Simulation summary

| crystal | case | theory | remark | result |
|---|---|---|---|---|
| Si(100)-(2×1):H with one H on each dimer atom | etch step H2O2(g) → H2O (near the surface, with no covalent bond to it) + O (on its neighbour Si and a further Si), with the surface's Si-Si parted (the first reaction of H2O2 near the Si-Si back bond of (*Si)2(*SiH)SiH), 1.18 nm² cell | transition-state theory on HSE06-D3(BJ)//r2SCAN+rVV10 with a ωB97M-V cluster correction | r2SCAN+rVV10 missed its lab check on barriers; another bond may react more easily | log10 of the reaction rate per free site (s⁻¹) from the gas at 1 Torr and 25 °C -16.5; log10 of the reaction rate per free site (s⁻¹) from the gas at 1 Torr and 250 °C -8.5; log10 of the reaction rate per free site (s⁻¹) from the gas at 1 Torr and 600 °C -4.1; lg(k/s⁻¹) at 25 °C, reactant already adsorbed -10.2; lg(k/s⁻¹) at 250 °C, reactant already adsorbed -0.7; lg(k/s⁻¹) at 600 °C, reactant already adsorbed 4.3 |
| OH-terminated α-quartz SiO₂(0001) (9.7 geminal silanols/nm²) | etch step (*O)2Si(OH)2 + HF(g) → (*O)2SiF(OH) + H2O(g) (HF replacing OH), 1.44 nm² cell | transition-state theory on ωB97M-V//r2SCAN+rVV10 | r2SCAN+rVV10 missed its lab check on barriers | log10 of the reaction rate per free site (s⁻¹) from the gas at 1 Torr and 25 °C -9.0; log10 of the reaction rate per free site (s⁻¹) from the gas at 1 Torr and 250 °C -4.2; log10 of the reaction rate per free site (s⁻¹) from the gas at 1 Torr and 600 °C -1.7; lg(k/s⁻¹) at 25 °C, reactant already adsorbed -6.0; lg(k/s⁻¹) at 250 °C, reactant already adsorbed 1.9; lg(k/s⁻¹) at 600 °C, reactant already adsorbed 6.0 |
| otherwise hydrogen-terminated Si(001) 2x1 surface | reaction SiCl4(g) → SiCl3* + Cl* (dissociative adsorption; SiCl3 goes to the Ge atom and Cl to the Si atom) at the two atoms of one dimer (bare Si and bare Ge), 2.36 nm² cell | transition-state theory on RPBE//r2SCAN+rVV10 | r2SCAN+rVV10 missed its lab check on barriers | log10 of the reaction rate per free site in s⁻¹ from the gas at 1 Torr and 400 °C -4.6; log10 of the reaction rate per free site in s⁻¹ from the gas at 1 Torr and 600 °C -3.1; log10 of the reaction rate per free site in s⁻¹ from the gas at 1 Torr and 800 °C -2.2; log10 of the reaction rate per free site in s⁻¹ from the gas at 1 Torr and 1000 °C -1.5 |